Calculated properties

r2SCAN gives strontium bismuth fluoride (SrBiF5) in C2/c, no. 15 a direction-averaged hole mass mh (harmonic mean) of 2.251 m0.